{"compound": "InSc₃N₄", "space_group": "P2₁/m", "method": "PBE0", "calculated band gap [eV]": 2.6}
{"compound": "Fe2CoPd5", "space_group": "P4/mmm", "system": "+1.5% biaxial strain in the (100) plane, other dimensions held", "method": "GGA-PBEsol", "calculated band gap [eV]": 0.0}
{"compound": "BiAgPCl", "system": "2D sheet", "method": "HSEsol", "calculated band gap [eV]": 1.0}
{"compound": "hexagonal BiRb₃", "method": "revTPSS", "calculated band gap [eV]": 0.0}
{"compound": "GaAlN₂", "space_group": "P3m1", "system": "on the lattice of AlInN2", "method": "HSE06 hybrid DFT", "calculated band gap [eV]": 2.6}
{"compound": "TeSe", "space_group": "P6₃mc", "method": "revPBE+D3(BJ)", "remark": "doubtful: it relaxed to a cell whose proportions differ from the given one's by over 8%", "calculated band gap [eV]": 0.0, "measured": "Se0.5Te0.5 (alloy, P3121): optical gap = 0.75 eV (approximate, nominal composition, optical absorption)"}
{"compound": "SnCdO2", "space_group": "P4mm", "method": "SCAN", "calculated band gap [eV]": 0.7}
{"compound": "potassium niobium oxide (KNbO₃)", "space_group": "P4mm", "system": "+2.4% uniaxial strain along [100]", "method": "GW (G₀W₀@LDA)", "calculated band gap [eV]": 2.8}